{"formula": "cation-anion co-doped bulk GaN in the graphite-like hexagonal phase (sheets held planar, Mg replacing 2.08% of cations and O replacing 2.08% of anions)", "case": "σ = 0, single SQS configuration, Ga47MgN47O", "xc": "HSE06 on r2SCAN+rVV10 geometries", "remark": "not checked against measurements", "energy relative to the wurtzite-type (B4) structure [meV per formula unit]": 468.5}
{"formula": "planar-constrained hexagonal h-Al0.75Sc0.25N with 12.5% of the cations replaced by La", "case": "σ = 0, single SQS configuration, Al30Sc12La6N48", "xc": "HSE06 on r2SCAN+rVV10 geometries", "remark": "not checked against measurements", "energy relative to the wurtzite-type (B4) structure [meV per formula unit]": 160.4}
{"formula": "planar-constrained hexagonal h-AlN with 33.3% of the cations replaced by Yb", "case": "σ = 0, single SQS configuration, Al32Yb16N48", "xc": "r2SCAN+rVV10", "remark": "not checked against measurements", "energy relative to the wurtzite-type (B4) structure [meV per formula unit]": 179.7}
{"formula": "halite-type Ga0.75Sc0.25N with yttrium replacing 8.33% of the host cations", "case": "σ = 0, single SQS configuration, Ga32Sc12Y4N48", "xc": "LDA", "remark": "the same calculation in r2SCAN+rVV10 missed its lab check", "energy relative to the wurtzite-type (B4) structure [meV per formula unit]": 359.0}
{"formula": "halite-type GaN with scandium replacing 4.17% of the host cations", "case": "σ = 0, single SQS configuration, Ga46Sc2N48", "xc": "r2SCAN", "remark": "the same calculation in r2SCAN+rVV10 missed its lab check", "energy relative to the wurtzite-type (B4) structure [meV per formula unit]": 868.3}
{"formula": "Er-doped zinc-blende AlN (41.7% of cations replaced)", "case": "σ = 0, single SQS configuration, Al28Er20N48", "xc": "r2SCAN", "remark": "not checked against measurements", "energy relative to the wurtzite-type (B4) structure [meV per formula unit]": 99.7}
{"formula": "Be-doped Al0.75Sc0.25N in the planar-constrained layered hexagonal phase (18.8% cation substitution, compensating vacancies at 6.25% of N sites)", "case": "σ = 0, single SQS configuration, Al27Sc12Be9N45", "xc": "PBEsol", "remark": "not checked against measurements", "energy relative to the wurtzite-type (B4) structure [meV per formula unit]": 52.0}
{"formula": "Lu-doped zinc-blende Al0.75Sc0.25N (12.5% of cations replaced)", "case": "σ = 0, single SQS configuration, Al30Sc12Lu6N48", "xc": "HSE06 on r2SCAN+rVV10 geometries", "remark": "not checked against measurements", "energy relative to the wurtzite-type (B4) structure [meV per formula unit]": 127.5}